Calculations on the (110) facet of FeZn2 (space group I4/mmm) (slab thickness = 5.5 Å) with LDA (remark: doubtful: it includes the strain energy of another functional's geometry) yield a surface formation energy of 2.3 J/m2. Calculations on the (001) facet of La2AgAs (space group Cmcm) (slab thickness = 8.8 Å) with r2SCAN yield a surface formation energy of 0.6 J/m2. Calculations on the (11-20) facet of Nb2W3Mo4 (space group P-3m1) (slab thickness = 8.9 Å) with r²SCAN+SOC (remark: doubtful: it includes the strain energy of another functional's geometry) yield a surface formation energy of 3.1 J/m2. Calculations on the (101) facet of Nb2Co (space group I4/mcm) (slab thickness = 9.6 Å) with PET-OMat-S (machine-learned potential) yield a surface formation energy of 2.3 J/m2.